Calculated properties

MS-PBEl predicts that Ga3Al4N7 (R-3m) has a calculated maximum gap around the Fermi energy of 2.980 eV and a calculated highest occupied to lowest unoccupied eigenvalue gap of 2.980 eV.